Crystal & System & Theory & Remark & Hirshfeld charge of the Sb atom (in the ninth atomic layer) [e] \\
\hline
hydrogen-covered Si(001) with a (2×1) reconstruction & neutral Sb atom on Si's site, simulation box cross-sectional area: 2.36 nm2 & r2SCAN+rVV10 & a state is metallic, and so sensitive to the k-mesh & 0.14 \\